elementary step cyclo[CCHCHCHCH]* → cyclo[CCCHCHCH]* + H* on the Rh(100) surface by rev-vdW-DF2 (remark: this method missed its lab check) -> transition-state energy relative to the adsorbed reactant 0.60 eV
Si-N bond cleavage in Si(NHSiH$_{3}$)$_{2}$(OH)-NHSiH$_{3}$ (silicon nitride cluster model) by HO$_{2}$⁻ in water, O-O bond of HO$_{2}$⁻ retained, 3 additional explicit H₂O, etchant at 1 mol L⁻¹, associative reaction path by ωB97M-V/SMD//B3LYP-D4 (remark: this method missed its lab check; ωB97M-V's Si-N barriers are far below those from measured etch rates) -> gas-phase electronic energy component of the Gibbs free energy of activation at 25 °C 68.1 kJ mol⁻¹, continuum solvation term of the activation Gibbs energy ΔG‡ at 25 °C -16.8 kJ mol⁻¹, ZPE contribution to ΔG‡ at 25 °C -4.7 kJ mol⁻¹, thermal enthalpy correction to ΔG‡ (excluding ZPE) at 25 °C -3.9 kJ mol⁻¹, entropic contribution (−TΔS‡) to the Gibbs free energy of activation at 25 °C 11.7 kJ mol⁻¹